DFT results

## Zn3Al4O9 (C2/c, #15)
HSE06 results
V/N: 9.2 Å³ per atom